Computed values

1. gas-phase silylation ScCp2Cl + SiH4 → Sc(SiH3)CpCl + CpH: transition-state theory with Eckart tunneling on PW6B95-D3(BJ)//ωB97X-D3(BJ) (remark: not checked against measurements) common logarithm of the high-pressure limiting rate coefficient in cm³ molecule⁻¹ s⁻¹ at 100 °C -38.0, common logarithm of the high-pressure limiting rate coefficient in cm³ molecule⁻¹ s⁻¹ at 200 °C -31.5, common logarithm of the high-pressure limiting rate coefficient in cm³ molecule⁻¹ s⁻¹ at 300 °C -27.2, common logarithm of the high-pressure limiting rate coefficient in cm³ molecule⁻¹ s⁻¹ at 400 °C -24.5
2. amorphous In-Ga oxide (In:Ga = 1:1), O atom (bonded to 3 In and 1 Ga; 3.29 Å from the defect) at interstitial H (charge -1; as H on metal; nearest metals Ga at 1.7 Å, Ga at 2.0 Å, In at 3.1 Å, In at 3.1 Å and In at 3.3 Å): r2SCAN (remark: not checked against measurements; a learned potential made the glass; usually not the lowest form at this charge; without the cell's charged background, about 0.2 eV higher per unit of positive charge; with the core hole its sign may differ) initial-state O 1s core-level shift (CLS) from the mean O binding energy in the defect-free film 0.62 eV, initial-state ΔBE(O 1s) vs. the same atom without the defect -0.01 eV
3. wurtzite ZnO with Li on 25% of the cation sites and Al on 25% of the cation sites, stress-free, one quasi-random Zn24Li12Al12O48 cell, lowest unconstrained path found for polarization reversal in 48 formula units: LDA (remark: not checked against measurements) ferroelectric switching barrier 37.2 meV per formula unit
4. Si(110) with a monolayer of H (one on each outermost Si atom), etch step (*Si)(*SiH)2Si• + BCl3(g) → (*Si)(*SiH)2SiCl + BCl2(g) (the dangling bond taking Cl from BCl3), 1.25 nm² cell: HSE06-D3(BJ)//r²SCAN+rVV10 (remark: its k-points omit Γ, so the gap may be too wide) E_LUMO − E_vac of the slab (after the step, any gaseous product desorbed) -3.20 eV
5. HfZrO4 (space group Pc), Si on Hf's site next to interstitial O, polar orthorhombic phase, Hf and Zr in alternate (001) planes, charge -2, at a 3-fold site of O, C1 symmetry: HSE06 at r²SCAN's lattice average Si–O bond length over 4 bonds to the defect Si 1.674 Å
6. substitutional Cl at the O site in amorphous InGaZnO4 quenched at 3 K/ps, mean over sites: HISS + transition-state theory with r²SCAN prefactors (remark: a learned potential made the glass; not checked against measurements; a lower hop is often missed; one hop doesn't show how mobile it is) log10 k_hop for Cl relocating by its lowest-barrier hop, k in s⁻¹, q = +1, 100 °C -17.7, log10 k_hop for Cl relocating by its lowest-barrier hop, k in s⁻¹, q = +1, 250 °C -8.8, log10 k_hop for Cl relocating by its lowest-barrier hop, k in s⁻¹, q = +1, 400 °C -3.9
7. indium gallium oxide (amorphous, 1 In per 5 Ga), H atom (neighbours Ga at 1.62 Å (which has 3 O), Ga at 1.86 Å (3 O); nearest O at 2.53 and 2.63 Å) at an O vacancy holding two H (charge +2; as one H on metal and a hydroxyl; the missing O was bonded to 1 In and 2 Ga; nearest metals Ga at 1.8 Å, Ga at 1.9 Å, In at 2.5 Å, Ga at 3.2 Å and Ga at 3.6 Å): HSE06 on r²SCAN geometries (remark: such values missed their lab check, which had only other elements; a learned potential made the glass) quadrupolar coupling C_Q(²H) 0.078 MHz, η_Q 0.26
8. reaction Ti(N(CH3)2)2Cl2* → Ti(N(CH3)2)2Cl* + Cl* on Al-terminated Al3Ti(110) precovered with 2.9 CH3CH(CH2)CH3 per nm², 1.4 nm² cell: optB88-vdW//rev-vdW-DF2 (remark: the same calculation in rev-vdW-DF2 missed its lab check on clean surfaces' barriers; the layer rearranges into a higher form than its reference, and a lower one may exist; the barrier may be too high, as the path starts above the reactants' lowest state; the search may have missed a lower arrangement of the layer) forward activation barrier from the adsorbed reactant 0.68 eV
9. indium zinc oxide (amorphous, 1 In per 1 Zn), In atom (with a share of the trapped electrons; neighbours O at 2.13, 2.16 and 2.22 Å; nearest metal In at 3.09 Å; 1.66 Å from the defect) at an O vacancy (charge 0; the missing O was bonded to 2 In and 2 Zn; nearest metals In at 1.7 Å, In at 2.0 Å, Zn at 2.1 Å, Zn at 2.5 Å and In at 3.6 Å): LAK ΔSCF on r²SCAN geometries (remark: not checked against measurements; a learned potential made the glass) In 3d core-level binding energy shift relative to the In average in the defect-free film -0.27 eV
10. aqueous cleavage of the In-O bond of In(OH)2(H2O)-OGa(OH)2(H2O) (a cluster model of an oxide of In, Ga, Zn or Sn, such as IGZO or ITO) by HF with H3O⁺, 3 further explicit waters, etchant at 1 mol/L, its parts already together, a path on which the metal first binds the new group: ωB97M-V/SMD//B3LYP-D4 (remark: this method missed its lab check; includes the metal's uptake of water; the metal may hold too few waters; forms with a further bridge, which can be much lower, were left out) relative electronic energy of TS2 (In-O scission, separated reactants as zero) -172.3 kJ mol⁻¹
11. hfac⁻ formation by DEA to gaseous Mg(OH)(1,1,1,5,5,5-hexafluoropentane-2,4-dionato), with Mg(OH) as the neutral co-fragment, hfac: hexafluoroacetylacetonato: B2GP-PLYP-D3(BJ)//ωB97X-D3(BJ) (remark: not checked against measurements) thermodynamic threshold energy at 0 K 1.35 eV
12. indium zinc oxide (amorphous, 2 In per 1 Zn), In atom (bonded to 5 O; 3.96 Å from the defect) at interstitial H (charge -1; as a hydroxyl; nearest metals Zn at 2.3 Å, In at 2.5 Å, In at 2.7 Å, In at 2.8 Å and In at 2.9 Å): HSE06 on r²SCAN geometries (remark: such values missed their lab check, which had only other elements; a learned potential made the glass; it may ionize in a larger cell; metals trap two of the electrons, and in HSE06 such forms are almost never as stable as charge +1) ¹¹⁵In NMR quadrupolar coupling parameter C_Q -152 MHz
13. hydroxylated wurtzite ZnO(0001) (5.6 bridging OH/nm²), C atom (in C2H6Al; bonded to 3 H and Al; C-Al 2.02 Å) of reacted AlMe3 (split into C2H6Al (on O) and CH3 (on Zn)), coverage 0.92 per nm²: r²SCAN ΔSCF on r²SCAN+rVV10 geometries (remark: its lab check passed, but had no case like this; the slab has an unscreened polarization field; the slab's own field lowers the top's lines by roughly 0.2 eV against the substrate's; other products may be lower) E_B(C 1s) (adsorbate-free surface E_vac = 0, calibrated to one experimental line) 286.66 eV
14. adsorbate-free β-Si3N4(10-10), C atom (bonded to 3 H and C) of intact adsorbed EtOH, coverage 0.76 per nm²: r²SCAN ΔSCF on r²SCAN+rVV10 geometries (remark: not checked against measurements; a bond of the surface opens) C 1s BE shift relative to the free EtOH molecule (C bonded to 3 H and C) 0.57 eV, initial-state part of the C 1s shift (relative to C bonded to 3 H and C in gaseous EtOH) 1.72 eV, final-state (screening) part of the C 1s shift (relative to C bonded to 3 H and C in gaseous EtOH) -1.15 eV
15. zero-bias junction of FE Hf0.5Zr0.5O2(001) (Pca2_1) with N-terminated TiN(111) on both sides, 8 cation planes thick, ordered alloy, rock-salt TiN strained to fit the film, abrupt single-domain model, polarization counted from cubic fluorite, with 1/2 O added for each outermost cation at its top interface, polarized toward the top interface: TASK on r²SCAN+rVV10 geometries (remark: not checked against measurements; an electrode reconstructed) electric field in the film perpendicular to the interfaces (positive in the polarisation direction) 2.6 MV/cm
16. gas-phase reaction Hf(N(CH3)2)4 + N2H4 → Hf(N(CH3)2)3(NH2NH) + HN(CH3)2: ωB97M-V//ωB97X-D3(BJ) (remark: this method missed its lab check on transition metals' reaction enthalpies) Δ_rH(298 K) -29.1 kJ mol⁻¹, molar Gibbs energy change on reaction at 100 °C and a pressure of 1 bar -32.7 kJ mol⁻¹, molar Gibbs energy change on reaction at 200 °C and a pressure of 1 bar -34.5 kJ mol⁻¹, molar Gibbs energy change on reaction at 300 °C and a pressure of 1 bar -36.4 kJ mol⁻¹, molar Gibbs energy change on reaction at 400 °C and a pressure of 1 bar -38.5 kJ mol⁻¹
17. an extra W atom in amorphous LaAlO3, charge +1, mean over cells' lowest sites: r2SCAN (remark: a learned potential made the glass) atoms-in-molecules (AIM) charge on W 0.93 e, N↑ − N↓ 2 μ_B
18. HfO2:In (Pca2₁, 6.25% cation-site substitution, 1.56% of O sites vacant for charge balance), clamped to the polar phase's (001) plane at 0% biaxial strain, in its own lowest orientation, one quasi-random Hf30In2O63 cell: PBEsol (remark: not checked against measurements) energy referenced to the polar Pca21 film 0.0 meV per formula unit
19. amorphous SiO2 of ordinary density, built by bond switching, one Cl2 molecule: PBE0-D3(BJ) on r²SCAN+rVV10 geometries (remark: not checked against measurements; the glass is a bond-switching model) energy barrier for permeation from the gas phase to the highest saddle point on the most favourable path through the glass, median across 5 simulation cells 1.58 eV, median diffusion barrier over 5 cells (highest point on the lowest-barrier path through the glass, relative to the lowest-energy site) 1.91 eV
20. [TaO(C6H4NO2)(OH)3]⁻ in aqueous solution, distorted octahedral, singlet, ligand bound by 1 carboxyl O and 1 ring N; ligand, in any protonation state: picolinate: ωB97M-V/SMD//B3LYP-D4 with no outer waters E(HOMO) -9.986 eV, lowest unoccupied MO energy (orbital may be spatially diffuse) 0.185 eV, continuum solvation energy -336.3 kJ mol⁻¹, dipole moment about the center of mass 19.27 D
21. silver (Ag) (space group Fm-3m), Ti_Ag at the unstable stacking fault along the 1/6[11-2] slip path on (111): r2SCAN Bader charge of Ti at the site nearest the fault plane 1.30 e, distance between titanium and its closest atom, for Ti on the site nearest the fault plane 2.832 Å, Q_Bader(Ti), far from the fault 1.31 e, shortest interatomic distance to Ti at a site far from the fault 2.898 Å, relaxation volume at a bulk-like site far from the fault plane 0.4 Å³
22. amorphous Ga-Zn oxide (Ga:Zn = 1:2), O atom (bonded to 3 Zn; 2.99 Å from the defect) at an O vacancy (charge +2; the missing O was bonded to 1 Ga and 3 Zn; nearest metals Zn at 2.1 Å, Zn at 2.3 Å, Zn at 2.5 Å, Ga at 3.1 Å and Zn at 3.3 Å): LAK on r²SCAN geometries (remark: such values missed their lab check; a learned potential made the glass; includes a lasting rearrangement of the glass) C_Q (e²qQ/h) of ¹⁷O 5.57 MHz
23. WSi2 (space group I4/mmm), H trapped at a vacancy of W, H next to 1 Si, including the vacancy's formation, H taken from H2 gas, removed W referred to the pure element: r2SCAN (remark: not checked against measurements; vacancy energies converge slowly with the cell's size in this crystal) heat of solution without zero-point correction 3.93 eV, ZPE-corrected solution energy 3.97 eV
24. a-InGaZnO (In:Ga:Zn = 4:2:3), O atom (neighbours Ga at 1.89 Å (which has 4 O), Zn at 1.97 Å (4 O), In at 2.13 Å (5 O), In at 2.21 Å (5 O); 2.91 Å from the defect) at an O vacancy (charge +2; the missing O was bonded to 1 In, 1 Ga and 2 Zn; nearest metals Zn at 2.1 Å, In at 2.5 Å, Ga at 2.6 Å, Zn at 2.7 Å and Zn at 3.5 Å), 1 eV broadening, energy scale calibrated to ZnO's measured peak: r²SCAN with half a core hole (remark: such values missed their lab check; a learned potential made the glass; includes a lasting rearrangement of the glass) O K-edge onset energy (σ = 0.25 Mb) 532.60 eV, spectral centroid E_c of the oxygen K-edge absorption in the range 528 to 548 eV 538.77 eV, oxygen K-edge absorption peak energy (1st of 2 peaks) 536.9 eV, O K-edge XAS peak position (peak 2 of 2) 539.2 eV